A surface F atom (bonded to Si; 0.5 Å below the surface's top heavy atom; one of 4 alike) of SiO2(101) (α-cristobalite, 4.9 F nm⁻²) was studied in r2SCAN+rVV10, where its bond length F-Si equals 1.57 Å.

A defect pair of a Sn substitutional and F in an interstitial position (Sn_Si–F_i) in diamond cubic Si in Fd-3m, cubic (charge -1, C3v symmetry) was studied in RPBE at r2SCAN's lattice, where its bond length F-Si (at the defect, 64-site cell, one k-point) equals 1.864 Å.

An F atom (in F2Si; bonded to Si; one of 2 alike) of reacted SiF2 (turned into F2H2NSi (with NH2 from the slab, on Si)) on β-Si3N4(0001) surface with 6.0 NH2 and 6.0 NH groups per nm² (coverage 0.67 per nm²) was studied in r2SCAN+rVV10 (remark: other products may be lower), where its bond length F-Si equals 1.62 Å and its height above the adsorbate-free surface's top heavy atom equals 1.7 Å.